rVV10 predicts that monoclinic ClF in P21/c has a calculated band gap of 1.74 eV.
hybrid DFT (HSE06) predicts that MoAlSi in Fdd2 (on the lattice of TaAlSi) has a calculated band gap of 0.00 eV.
DFT-PBEsol predicts that orthorhombic In2AlBAs4 in Amm2 (+0.75% biaxial strain in the (001) plane) has a calculated band gap of 0.00 eV.
PBEsol+SOC gives tetragonal AgSc4Zr in P4/mmm (on the lattice of MgSc4Zr) a calculated band gap of 0.00 eV.
hybrid DFT (HSE06) predicts that hexagonal LuCuO2 in P63/mmc (-1% biaxial strain in the (10-10) plane) has a calculated band gap of 3.94 eV.
DD-RSH-CAM gives beta-Ga2Se3 in Cc (+3% biaxial strain in the (010) plane) a calculated band gap of 2.27 eV. Experiment gives unstrained Ga2Se3 (β, Cc) a band gap of 2.04 eV (77 K, indirect, electroabsorption).
ωB97X gives monoclinic Sn2Si3Ge3 in Pm (-1% uniaxial strain along [001]) (remark: doubtful) a calculated band gap of 4.92 eV.
DFT-PBEsol gives tetragonal OsGa3 in P42/mnm (+2.4% biaxial strain in the (001) plane) a calculated band gap of 0.54 eV.
HSE12 predicts that rhombohedral Ba2PdGe in R3m has a calculated band gap of 0.00 eV.
HSE06+D3(BJ) gives ZrSnS2Se2 in Cm a calculated band gap of 0.31 eV.
DFT-PBEsol gives trigonal SrMg2N2 in P-3m1 (+2% biaxial strain in the (0001) plane, other dimensions held) a calculated band gap of 1.62 eV.
hybrid DFT (HSE06) predicts that orthorhombic Ga2AlAs3 in F222 has a calculated band gap of 0.00 eV.
hybrid DFT (HSE06) gives cubic Cs2PbZnF6 in Fm-3m (on the lattice of Rb2PbZnF6) a calculated band gap of 5.78 eV.
DFT-PBEsol predicts that tetragonal InBN2 in P-4m2 (+3% uniaxial strain along [001]) has a calculated band gap of 0.55 eV.
rev-vdW-DF2 gives monoclinic In2GaAlAs4 in Cm (remark: doubtful: the gap is so narrow that the bands may be crossed or inverted) a calculated band gap of 0.10 eV.
hybrid DFT (HSE06) gives orthorhombic AgIn2NiSb2 in F222 a calculated band gap of 0.00 eV.